Simulation summary

Task: estimate the r²SCAN+rVV10 with HSE06 band edges result for the TiAl(101)/LaAlO3(11−20) interface.
Answer: φBn 1.02 eV

Task: estimate the r²SCAN+rVV10 result for the P4_2/mnm IrO2(110)/Fm-3m Li2Te(110) interface (remark: this method failed a lab check: work of separation).
Answer: interfacial work of separation 2.01 J/m2